Simulation summary

compound  system  functional  remark  (φn,top + φn,bottom)/2 [eV]  two-interface average hole barrier Φh [eV]
a shorted capacitor of monoclinic (P21/c) Hf0.5Zr0.5O2 (001) between Ni(001) electrodes  8 cation planes thick, ordered alloy, clamped to the polar phase's lattice, twofold axis a along the polar phase's long axis, fcc Ni strained to fit the film, abrupt single-domain model  r²SCAN+rVV10  the same calculation in HSE06 missed its lab check  1.22  3.13